Mg₂ZnS₃(010) slab in No. 9 by DFT-r2SCAN => E_surf 0.60 J/m^2
La₃ZnO₆(010) slab in No. 36 by DFT-r2SCAN => E_surf 0.80 J/m^2
hafnium oxide (HfO₂) in No. 29, (100) slab by r2SCAN+rVV10 => E_surf 1.99 J/m^2
Ta₃MoCo₂(133) slab in No. 42, non-spin-polarized by DFT-r2SCAN => E_surf 3.15 J/m^2
zinc thiogallate (ZnGa₂S₄) in No. 111, (101) slab by DFT-r2SCAN (remark: may be polar) => E_surf 0.75 J/m^2
PbTi2O6 in C2/m, (110) surface by DFT-r2SCAN => E_surf 0.88 J/m^2
Ag2S in Cmcm, (130) surface by r2SCAN+rVV10 => E_surf 0.65 J/m^2
MoNi₃(001) slab in No. 59, non-spin-polarized by r2SCAN+rVV10 => E_surf 2.76 J/m^2
La₅Te₇(101) slab in No. 12 by r2SCAN+rVV10 => E_surf 0.54 J/m^2
Fe₄Ni(123̄5) slab in No. 166 by DFT-r2SCAN => E_surf 2.56 J/m^2
lead diselenide (PbSe₂) in No. 140, (213) slab by DFT-PBEsol => E_surf 0.34 J/m^2
Ba2ZnN2 in I4/mmm, (110) surface by DFT-r2SCAN => E_surf 0.42 J/m^2
ordered Sr₀.₅Ca₀.₅Zn(102) slab in No. 26 by DFT-r2SCAN => E_surf 0.62 J/m^2
Sr24Hf6O35Se in P1, (210) surface by DFT-r2SCAN => E_surf 0.81 J/m^2
LaNi3B in Imma, (011) surface, no spin by r2SCAN+rVV10 => E_surf 1.65 J/m^2
B₂AsP(001) slab in No. 122 by DFT-r2SCAN => E_surf 2.02 J/m^2
Ga₂SiS(110) slab in No. 122 by DFT-r2SCAN => E_surf 0.76 J/m^2
Ca₄N₂HBr(011̄5) slab in No. 166 by DFT-r2SCAN => E_surf 0.69 J/m^2
ordered Mg₀.₂Cd₀.₈S(132) slab in No. 82 by r2SCAN+rVV10 => E_surf 0.62 J/m^2
β-brass (CuZn), (110) slab by r2SCAN+rVV10 => E_surf 1.62 J/m^2
K2PbO3 in Cmc21, (100) surface by r2SCAN+rVV10 => E_surf 0.52 J/m^2
Li3Sr2Ge5 in Ibam, (101) surface by DFT-r2SCAN => E_surf 0.62 J/m^2
TiVP in Pnma, (101) surface by DFT-r2SCAN => E_surf 2.42 J/m^2
olivine-type CaYGaO₄(301) slab by DFT-r2SCAN => E_surf 1.16 J/m^2